formula	system	functional	remark	result
amorphous SiO$_{2}$ with 4.1 OH/nm²	reaction [C8H18O3P]* + Mo(CO)6 → [C8H18O3P]Mo(CO)5* + CO at a full inhibitor layer of octylphosphonic acid (bound by OctPO3H2 + OH* → PC8H18O3* + H2O; 4.1 per nm²), cell footprint 1.45 nm²	rev-vdW-DF2//r2SCAN+rVV10	not checked against measurements; a higher saddle may lie on the way; one patch of a glass that a learned potential made; the slab has a lower form	transition-state energy (relative to the separated reactants) 3.02 eV; activation barrier (from the adsorbed state) 3.44 eV
a-MoO$_{3}$ surface (4.1 OH nm⁻²) representing the native oxide of molybdenum	H2O adsorbed on a full inhibitor layer of butanethiol (bound by BuSH + OH* → C4H9S* + H2O; 4.1 per nm²), cell footprint 1.46 nm²	r2SCAN+rVV10	this method missed its lab check on layers' densities and losses; one patch of a glass that a learned potential made	molecular adsorption energy (negative if bound) -0.67 eV
amorphous HfO2 with 6.7 OH per nm²	tetrakis(dimethylamido)hafnium adsorbed on a full inhibitor layer of isopropanol (bound by iPrOH + OH* → C3H7O* + H2O; 5.0 per nm²), 1.19 nm² cell, gas at 10 Pa	transition-state theory on HSE06-D3(BJ)//r2SCAN+rVV10	not checked against measurements; one patch of a glass that a learned potential made; with estimated vibrations	log10 of the equilibrium fractional coverage by the intact molecule, ignoring reactions (250 °C) -8.7
AlN(0001), with NH2 on three in four of the top Al atoms and NH3 on the rest, carrying the product of N-H* + MoO2(acac)2 → N-MoO(OH)(acac)2*	reaction MoO(OH)(acac)2* + H2 → (MoO(OH)(acac)2·H2)* (with its H-H bond parted), cell footprint 1.00 nm², gas pressure set to 10 Pa	transition-state theory on r2SCAN+rVV10	not checked against measurements; its electronic state is in doubt; the path was followed in a higher electronic state; the polar slab has an unscreened field; the precursor's own reaction is doubtful; the product can fall back, so it assumes a further step that takes 1 s; the reference surface relaxed to a lower form; with estimated vibrations	log10 of the net rate per site in s⁻¹, ignoring competing reactions (150 °C) -14.7; log10 of the net rate per site in s⁻¹, ignoring competing reactions (250 °C) -12.1; log10 of the net rate per site in s⁻¹, ignoring competing reactions (350 °C) -11.7; log10 of the net rate per site in s⁻¹, ignoring competing reactions (450 °C) -11.5